First-principles data

formula	case	theory	d(O–H) [Å]	shortest O–Al bond length [Å]	distance from O to its farthest bonded Al neighbor [Å]	d(O–Al_ads) [Å]	shortest donated H-bond distance d(H···O) [Å]
α-Al₂O₃ (0001) (hydroxylated, bridging OH: 15.3 nm⁻²)	surface O atom (bonded to H and 2 Al, and to Al of the adsorbate; donating 2 H bonds to O; 0.1 Å above the adsorbate-free surface's top heavy atom) beside intact adsorbed Al(OiPr)3, coverage 0.73 per nm²	r2SCAN+rVV10	0.99	1.92	2.17	1.83	1.98